Computed values

Compound & System & Method & Remark & min E$_{seg}$ vs. substitutional solute in bulk NiAl (E$_{seg}$ < 0: segregation favored) [eV] \\
\hline
Zn substituting for Al at the Σ5 (310)[001] symmetric tilt grain boundary in NiAl with the CsCl structure & one segregated atom for every 0.78 nm² of boundary & r²SCAN & not checked against measurements & -0.33 \\